Simulation summary

Calculations on an Al₃As₂Sb(100) slab [Imm2] (6.2-Å-thick slab) with PBEsol yield an E_vac − E_CBM of 5.1 eV. Calculations on a neutral B interstitial in BP [P-6m2] (36-atom cell, P-rich) with LDA (remark: doubtful: it includes the strain energy of another functional's geometry) yield a defect formation energy of 1.6 eV. With r²SCAN, we obtain for ordered Sn₀.₆Si₀.₁Ge₀.₃ [Pm] a mean interatomic distance between germanium and its 4 nearest neighbouring atoms of 2.645 Å and a mean interatomic distance between silicon and its 4 nearest neighbouring atoms of 2.611 Å. Calculations on a two-dimensional crystal of BN [Fmm2] (2 monolayers) with HSE06@PBE yield an E_vac − E_CBM of 1.1 eV. Experiment gives BN (cubic, F-43m) an electron affinity of -0.3 eV. Calculations on Sc2TiN3 [Immm] with PBE yield an average volume per atom of 11 Å³/atom. Calculations on substitutional Al on the Sn site (Al_Sn) (site 2 of 2) in ZrSn₂SSe₅ [P3m1] (1/8 substitution) with PBE+D3(BJ) yield a theoretical largest energy gap near the Fermi level of 0.240 eV and a theoretical HOMO-LUMO gap of 0.000 eV. With PBEsol, we obtain for a SrZrO₂(112̄0) slab [R3m] (5.4-Å-thick slab) a valence band maximum below the vacuum level of 2.8 eV. Calculations on a neutral Ir vacancy in IrCo2 [Immm] (under +4.5% of biaxial strain in the (010) plane, 24-atom cell, Co-rich) with r²SCAN (remark: doubtful: it includes the strain energy of another functional's geometry) yield a defect formation energy of 1.9 eV. Calculations on a GeSi₂N₄(010) slab [P2₁/m] (5.9-Å-thick slab) with PET-OMAD-S (machine-learned potential) yield a surface energy of 2.5 J m-2. With r²SCAN, we obtain for a TiSi(010) slab [Cmmm] (4.1-Å-thick slab) a surface energy of 1.1 J m-2. With r²SCAN, we obtain for a neutral Mo vacancy (site 2 of 2) in WMoN2 [P3m1] (32-atom cell) a DOS near E_F (about ±0.4 eV) of 0.348 states/eV per atom. With r²SCAN, we obtain for substitutional Ga on the Si site (Ga_Si) (site 4 of 5) in Sn₅Ge₂Si₅ [Pmm2] (1/10 substitution) a theoretical HOMO-LUMO gap of 0.000 eV. Calculations on a HInO₂(100) slab [Pmn2₁] (5.0-Å-thick slab) with r²SCAN yield a valence band maximum below the vacuum level of 6.3 eV. With AM05, we obtain for neutral interstitial Mn (Mnᵢ) in ilmenite-type MnSnO₃ [R3̄] (40-atom host supercell, chemical potentials taken from the elemental phases) (remark: doubtful: it includes the strain energy of another functional's geometry) a defect formation energy of 2.6 eV. Calculations on SnGe₂Si₉ [P31m] with GFN1-xTB (tight binding) yield an average volume per atom of 23 Å³/atom. Calculations on O substituting for F in LiF [Fm-3m] (1 in 27) with r²SCAN yield a total spin magnetic moment of the cell of 1 Bohr magnetons and a maximum spin magnetic moment on a single atom of 0.766 Bohr magnetons.